| crystal | space group | method | remark | result |
|---|---|---|---|---|
| Cr1 Pt4 | I4/m | optB88-vdW | not the ground state | density of states within about 0.2 eV of the Fermi level 1.382 states/eV per atom; spin polarisation near the Fermi level 12.33 %; largest spin moment on one atom 1.894 μB |
| Ag1 Ba4 Cu1 In2 O8 | I4/mmm | MACE-MPA-0 (machine-learned potential) | - | lowest optical phonon at the zone centre (negative if imaginary) -50.38 cm⁻¹ |